[BEEF-vdW] Sc6NiGa5 [Cmmm] (remark: doubtful: it includes the strain energy of another functional's geometry): formation energy = -0.56 eV per atom
[PET-OMat-S (machine-learned potential)] Co7 Cu4 Ru3 [P3m1]: shear modulus (Hill average) = 82.98 GPa, Young's modulus (Hill average) = 216.5 GPa, elastic constant C11 = 320.9 GPa, elastic constant C12 = 143.5 GPa, elastic constant C13 = 106.1 GPa, elastic constant C33 = 312.4 GPa
[DFT (r2SCAN)] Zr2Ge3SiN8 [Imm2], neutral Ge vacancy (4-fold site), 28-atom cell, from the pure elements (remark: doubtful: the cell, or its vacuum, may be too small for this result): formation energy = 6.70 eV
[hybrid DFT (HSE06)] In3 N8 Sc4 Y1 [C2/m], point defect P(N) (next to 2 In, 2 Sc and 2 Y), 1 of 16 replaced (remark: doubtful: the cell isn't fully relaxed): calculated widest gap near the Fermi level = 1.326 eV, calculated gap between filled and empty levels = 1.326 eV
[LDA (VWN)] Ag1 Pd1 Sc2 [Fm-3m], point defect V(Pd) (q = 0), 32-atom simulation cell: density of states within about 0.4 eV of the Fermi level = 0.931 states/eV per atom
[DFT (r2SCAN)] TiGaAl [I41/amd], Zr substituting for Ti, 1 in 8: substitution energy = -0.13 eV
[DFT-PBEsol] P1 Sb3 Sn2 Zn2 [C2]: volume = 28.6 Å³ per atom
[DFT-PBEsol] Pd7 V1 [I4/mmm]: bulk modulus = 211 GPa